Calculated properties

With DFT-PBEsol, we obtain for RuCoNi (space group C2/m) a density of states within about 0.2 eV of the Fermi level of 1.411 states/eV per atom, a spin polarisation near the Fermi level of -2.77 %, a shear modulus (Hill average) of 141.3 GPa, a Young's modulus (Hill average) of 358.6 GPa, a largest spin moment on one atom of 1.083 μB and a Poisson's ratio (Hill average) of 0.269.